DFT results

At the r2SCAN on HSE06 geometries level, C on O's site next to Sn on Hf's site in monoclinic HfO2 in P21/c (charge +1, spin 1/2, on the O site with 3 Hf at a mean 2.08 Å, about C1 symmetry, nucleus: Hf with 6 O at 2.04 to 2.17 Å and 1 C at 2.33 Å, 2.33 Å from the atom with the most spin) (remark: this charge is never the stable one; the isotropic part lacks core polarization) shows an isotropic component of the ¹⁷⁷Hf hyperfine tensor of 5.05 MHz and a ¹⁷⁷Hf anisotropic hyperfine parameter b (A∥ = a + 2b) of 9.94 MHz.